Simulation summary

With AM05, we obtain for a bismuth dopant on a selenium site (next to 1 Se) in monoclinic LaSe2 (lanthanum diselenide) [P21/c] (1 of 16 replaced) (remark: doubtful) a net magnetic moment of the simulation cell (spin only) of 0.110 Bohr magnetons and a highest spin magnetic moment among all atomic sites of 0.021 Bohr magnetons.
With PET-OMat-S (machine-learned potential), we obtain for rhombohedral ScIn2Se4 (scandium indium selenide) [R-3m] (remark: doubtful: it includes the strain energy of another functional's geometry) an E_f of -0.86 eV/atom.
Calculations on monoclinic Ba2SrZn3O6 (barium strontium zinc oxide) [C2] with r2SCANh yield a computed bandgap of 3.63 eV.
With r²SCAN, we obtain for the (010) surface of orthorhombic Ca2SnSe4 (calcium tin selenide) [Pbam] (17.5 Å thick film) an E_vac − E_VBM of 5.40 eV.
With HSE, we obtain for tetragonal intermetallic PtCu8 [I4/mmm] a computed bandgap of 0.00 eV.
With B3LYP, we obtain for trigonal ordered Cd0.75Hg0.25Se0.75Te0.25 [P3m1] a computed widest band gap in the vicinity of the Fermi level of 0.699 eV and a computed energy separation between the highest filled and lowest empty states of 0.699 eV.
With LDA, we obtain for a neutral silicon antisite on the copper site (6-fold site) in tetragonal CaCu6Si2 (calcium copper silicide) [P4/mmm] (calculated in a cell of 36 atoms) an electronic density of states near the Fermi level (within about 0.4 eV) of 0.297 states/eV per atom.
Calculations on a neutral vacant barium site in tetragonal Ba2ZrCrO6 (barium zirconium chromium oxide) [I4/mmm] (calculated in a cell of 30 atoms) with GGA-PBEsol yield an electronic density of states near the Fermi level (within about 0.4 eV) of 0.332 states/eV per atom, a spin polarisation in the vicinity of the Fermi level of 97.25 %, a net magnetic moment of the simulation cell (spin only) of 4 Bohr magnetons and a highest spin magnetic moment among all atomic sites of 1.403 Bohr magnetons.
Calculations on the (100) surface of tetragonal SrMnPdAs2 (strontium manganese palladium arsenide) [I-4m2] (6.2 Å thick film) with HSEsol yield a magnetic moment of 0.75 μB/atom.
Calculations on rhombohedral neodymium oxyfluoride(0001) surface (6.5 Å thick film) with HSE yield a highest spin magnetic moment among all atomic sites of 2.830 Bohr magnetons.
With GGA-PBEsol, we obtain for monoclinic ordered InAs0.4Sb0.6 [C2/m] a lattice parameter along the a axis of 13.84 Å, a lattice constant b of 4.104 Å, a unit-cell parameter c of 10.43 Å, a ρ_calc of 7.096 g/cm3, a mean NN distance of 2.868 Å and an angle β between the conventional lattice vectors a and c of 120.7 deg.
With r²SCAN, we obtain for cubic Ba2MgH6 (barium magnesium hydride) [Fm-3m] a V/N of 14.7 Å^3/atom.
Calculations on MoCo3Si4 [R3] with PBEsol+DMFT yield a computed bandgap of 0.00 eV.
With optB88-vdW, we obtain for the (110) surface of orthorhombic YIrGe (yttrium iridium germanide) [Pnma] (3.6 Å thick film) a vacuum work function of 3.47 eV.
Calculations on a rhodium dopant on a magnesium site (4-fold site) in trigonal Mg3Nb6O11 (magnesium niobium oxide) [P-3m1] (1 of 6 replaced) with GGA-PBEsol yield a computed energy separation between the highest filled and lowest empty states of 0.037 eV.
With PBE0, we obtain for monoclinic HINa2S [P21/m] a computed widest band gap in the vicinity of the Fermi level of 5.219 eV and a computed energy separation between the highest filled and lowest empty states of 5.219 eV.
With r²SCAN, we obtain for Ba8BO15 [Cm] a lattice parameter along the a axis of 10.98 Å, a lattice constant b of 10.97 Å and a unit-cell parameter c of 8.730 Å.
With GGA-PBEsol, we obtain for hexagonal NbMo2C3 (niobium molybdenum carbide) [P-62c] a V/N of 10.5 Å^3/atom.
Calculations on a neutral vacant manganese site in rhombohedral Mg2CrMn3S8 (magnesium chromium manganese sulfide) [R-3m] (calculated in a cell of 28 atoms) with r²SCAN yield an electronic density of states near the Fermi level (within about 0.4 eV) of 0.311 states/eV per atom, a spin polarisation in the vicinity of the Fermi level of 76.95 %, a net magnetic moment of the simulation cell (spin only) of 23 Bohr magnetons and a highest spin magnetic moment among all atomic sites of 3.638 Bohr magnetons.
Calculations on orthorhombic intermetallic ZrPdIn2 [Cmcm] with GGA-PBEsol yield a bulk modulus B of 119 GPa.
Calculations on monoclinic ordered SrSi0.5Ge0.5F [Cm] with HSE yield a computed bandgap of 1.19 eV.
With HSE12s, we obtain for hexagonal MgScAu2Si2 (magnesium scandium gold silicide) [P-6m2] an electronic density of states near the Fermi level (within about 0.4 eV) of 0.254 states/eV per atom.
With r²SCAN, we obtain for the (010) surface of Ta5Pd [Cmmm] (20.2 Å film) a mean NN distance of 2.764 Å, a slab thickness between the outermost nuclei of 17.97 Å and a shortest nearest-neighbor distance of 2.722 Å.
With PET-OMat-S (machine-learned potential), we obtain for the (100) surface of HfGa2 [Cmmm] (3.9 Å film) a surface energy γ of 1.46 J m⁻².
With GGA-PBEsol, we obtain for orthorhombic ordered Sn0.25Ge0.75(110) surface [Imm2] (11.9 Å film with H-terminated surfaces) a surface energy γ relative to the bulk crystal and gas-phase H2 of 0.429 J m⁻².
Calculations on monoclinic MgCdZnTe3 (magnesium cadmium zinc telluride) [Cm] with mBEEF yield a computed bandgap of 1.90 eV.
With r²SCAN, we obtain for Ru4Pt [P63/mmc] an electronic density of states near the Fermi level (within about 0.2 eV) of 0.929 states/eV per atom.
Calculations on tetragonal Ba10Bi4O3 (barium bismuth oxide) [I4/mmm] with optB88-vdW yield an electronic density of states near the Fermi level (within about 0.4 eV) of 0.461 states/eV per atom.
Calculations on a tin dopant on an antimony site (site 3 of 3) in trigonal Al4As3In2Sb3 [P3m1] (1 of 12 replaced) with r²SCAN yield a lattice parameter along the a axis of 4.271 Å, a unit-cell parameter c of 21.17 Å, an average bond length at the dopant site (4 nearest neighbors) of 2.709 Å and a ΔV/V (per-atom volumes) of -0.175 %.
With HISS+SOC, we obtain for orthorhombic intermetallic Ba2ZnAl2 [Immm] a computed bandgap of 0.00 eV.
With GGA-PBEsol, we obtain for monoclinic Cr7Se8 (chromium selenide) [C2/m] an electronic density of states near the Fermi level (within about 0.4 eV) of 0.608 states/eV per atom, a spin polarisation in the vicinity of the Fermi level of 7.31 % and a highest spin magnetic moment among all atomic sites of 3.073 Bohr magnetons.
With r²SCAN, we obtain for tetragonal intermetallic CrCo5Al4(110) surface [P4/mmm] (8.0 Å thick film) a magnetic moment of 0.55 μB/atom.